Calculated properties

Ir(111) on Sc-terminated ScB2(0001) (aluminium diboride type); r²SCAN+rVV10 (remark: this method failed its lab check); ideal work of separation: 5.39 J m⁻²; W_adh (upper limit 2 × metal surface energy): 5.39 J m⁻²; contact angle θ: 31 deg